Ge$_2$NI (No. 31) | GW (G₀W₀@PBE) | computed direct band gap: 1.336 eV
ordered ZnSe$_{0.5}$Te$_{0.5}$ (No. 156) | r2SCAN+rVV10 | computed direct band gap: 0.998 eV [lab value: ZnSe0.5Te0.5 (alloy, F-43m): band gap 2.12 eV]
ZrSrO$_3$ (No. 99) | PBE0@PBE | computed direct band gap: 6.325 eV
TiZrSr$_2$O$_6$ (No. 87), -0.5% [001] uniaxial strain | r2SCAN+D3(BJ)-ATM | computed direct band gap: 3.138 eV
SnSe, two-dimensional crystal, biaxial strain ε$_∥$ = +2% | HSE06@PBE | computed direct band gap: 1.543 eV
ordered Hg$_{0.5}$Zn$_{0.5}$Se (No. 156) | PBE0 | computed direct band gap: 1.456 eV
Mg$_3$SiSe (No. 156) | DFT-HSE06 | computed direct band gap: 0.748 eV
ZrSSe, two-dimensional crystal, biaxial strain ε$_∥$ = +1% | DFT-HSE06 | computed direct band gap: 2.079 eV